Computed values

Task: estimate the GGA-PBEsol result for Ga2AlN2As (Imm2).
Answer: density of states within about 0.2 eV of the Fermi level 0.068 states/eV per atom, shear modulus (Hill average) 69.71 GPa, Young's modulus (Hill average) 177.2 GPa, Poisson's ratio (Hill average) 0.271, Vickers hardness (empirical estimate) 10.53 GPa and longitudinal speed of sound in a polycrystal 6.508 km/s